{"formula": "ZnSe", "sg": "R3m", "xc": "r²SCAN", "ω_LO,max [cm-1]": 249, "lab value": "ZnSe (zincblende, F-43m): zone-centre LO phonon 250 cm⁻¹ (298 K)"}
{"formula": "Au2Sr4BaO8", "sg": "I4/mmm, no. 139", "xc": "r²SCAN", "ω_LO,max [cm-1]": 625}
{"formula": "NiAs2O6", "sg": "P-31m, no. 162", "xc": "r2SCAN+U and HSE06", "ω_LO,max [cm-1]": 781}
{"formula": "Pd2P2O7", "sg": "C2/c, no. 15", "xc": "r²SCAN", "ω_LO,max [cm-1]": 1210}
{"formula": "scheelite LuLiF4", "xc": "r²SCAN", "ω_LO,max [cm-1]": 585}
{"formula": "PtLi2O3", "sg": "C2/m, no. 12", "xc": "r²SCAN", "ω_LO,max [cm-1]": 667}
{"formula": "CuZnGaSe3", "sg": "Cm", "xc": "r²SCAN", "ω_LO,max [cm-1]": 278}
{"formula": "Mg3PN", "sg": "P4/mbm, no. 127", "xc": "r²SCAN", "ω_LO,max [cm-1]": 652}